Crystal; System; Functional; Remark; Threshold defect concentration (lowering the lattice thermal conductivity at 300 K by 10%) [cm⁻³]; Threshold defect concentration (lowering the lattice thermal conductivity at 300 K by 50%) [cm⁻³]
3C-SiC; B incorporated on the Si sublattice, defect charge -1, carrier-phonon scattering not included; HSE06 (partly with r2SCAN force constants) + T-matrix and Boltzmann transport; "the same calculation in r2SCAN missed its lab check on dopants that give free carriers; the defect's scattering is probably a little low"; 4.1e+19; 8.2e+20